Calculated properties

N4Zr3(11-20) surface (R-3m), 6.8 Å film by DFT (PBEsol) -> surface energy γ 2.07 J m-2
alpha-CaF2 by r2SCAN meta-GGA -> harmonic average of the effective mass of holes over crystal directions 1.984 mₑ
GeMnNi4(100) surface (C2/m), 3.7 Å film by r2SCAN meta-GGA -> total magnetic moment per atom 0.98 μ_B/atom
GaHf2Nb, (110)-cut slab, about 7 Å thick, with In for the outermost Ga by HSE06 hybrid DFT -> electronic DOS in a window of about ±0.2 eV centered on the Fermi energy 0.740 states/eV per atom
SnSi3 (P-4m2), neutral Sn-on-Si antisite (site 3 of 5), 24-atom cell, Sn-rich by BLYP (remark: doubtful: it includes the strain energy of another functional's geometry) -> defect formation enthalpy ΔH_f 1.00 eV
BaO2Zn(010) surface (Pna2_1), 11.0 Å film by optB88-vdW -> electron affinity (EA) 1.85 eV
Ba3Ge2Mg (Ibam) by r2SCAN+D3(BJ) -> E_form -0.58 eV/atom
Ga5InSe5Te, neutral In-on-Ga antisite (In(Ga)) (site 1 of 5) in a sheet, 36-atom cell, from the pure elements by DFT (PBEsol) -> defect formation enthalpy ΔH_f 0.31 eV
AgCNTe (Pnnm) by r2SCAN meta-GGA -> electron effective mass 0.51 mₑ
AlCu2Sc3 (P4/mmm), neutral missing Sc atom (V(Sc)) (8-fold site), 24-atom cell by DFT (PBEsol) -> electronic DOS in a window of about ±0.4 eV centered on the Fermi energy 0.732 states/eV per atom
BaSrPBr (R3m) by DFT (PBEsol) (remark: doubtful) -> harmonic average of the effective mass of holes over crystal directions 1.424 mₑ
BaSrTe2 (P4/mmm), neutral Sr-on-Ba antisite (Sr(Ba)), 32-atom cell by r2SCAN meta-GGA -> calculated widest band gap in the vicinity of the Fermi level 2.082 eV, calculated energy of the lowest unoccupied state relative to the highest occupied state 2.082 eV
HgMg3S4 (Cmmm), P substituting for S (P(S)) (next to 2 Hg and 4 Mg), 1 in 16 by DFT (PBEsol) (remark: doubtful) -> calculated widest band gap in the vicinity of the Fermi level 0.408 eV
AlSiTa, (0001)-cut slab, about 11 Å thick by MS0 -> electronic DOS in a window of about ±0.2 eV centered on the Fermi energy 0.480 states/eV per atom
MgIrP (P21/c), Pt substituting for Ir, 1 in 8 by r2SCAN meta-GGA -> substitution energy 0.10 eV
Br4Cs2I2Sn (I4/mmm) by PET-OMat-S+D3(BJ) (machine-learned potential) (remark: without LO-TO splitting) -> highest phonon wavenumber at q = 0 (without LO–TO splitting) 192 cm⁻¹